Simulation summary

- Sc3AlSi2 (Immm): DFT (r2SCAN) lattice parameter a 3.869 Å, lattice constant b 4.072 Å, length of lattice vector c 14.29 Å, mass per unit volume 3.216 g/cc, avg. NN distance rNN 2.737 Å, mean separation ⟨d⟩ between aluminum and its 8 closest neighbors 2.758 Å
- LiNaRb2Se2 (P-4m2): DFT (LDA) cell volume per atom 26.7 Å³/atom
- CaS2Sn (P4/mmm): DFT (r2SCAN) lattice parameter a 4.073 Å, length of lattice vector c 5.755 Å, mass per unit volume 3.878 g/cc, avg. NN distance rNN 2.877 Å, minimum distance from S to its nearest neighbors 2.877 Å, maximum distance from S to its first-shell neighbors 2.880 Å
- AuGa2Mg4Pt3 (C2), (001) in-plane biaxial strain of +3%, no out-of-plane cell relaxation: DFT (r2SCAN) (remark: without LO-TO splitting) highest optical phonon frequency at Γ 261 cm⁻¹
- BCuO2 (C2/m): hybrid DFT (HSE06) calculated direct band gap 3.685 eV
- CuSnF6 (P-1), -4.5% uniaxial strain along [010]: hybrid DFT (HSE06) lowest zone-center optical phonon frequency (negative if imaginary) 93.98 cm⁻¹
- NiCu2Ag (P2/m): DFT (LDA) net magnetization 0.00 μB/atom
- rhombohedral BiAlO3 (R3c): DFT (r2SCAN) cell volume per atom 11.1 Å³/atom
- CuMo2Nb (Ama2): hybrid DFT (HSE06) electronic DOS in a window of about ±0.2 eV centered on the Fermi energy 0.911 states/eV per atom
- Rb2Li2SeTe (P4mm), on the lattice of K2Li2SeTe: DD-r²SCANH calculated direct band gap 4.424 eV
- BiGaO3 (Pmc21): SevenNet-l3i5+D3(BJ) (machine-learned potential) bulk modulus B0 101 GPa
- BaCd2 (P6/mmm): hybrid DFT (HSE06) (remark: doubtful: it relaxed to a cell whose proportions differ from the given one's by over 8%) lowest zone-center optical phonon frequency (negative if imaginary) 74.37 cm⁻¹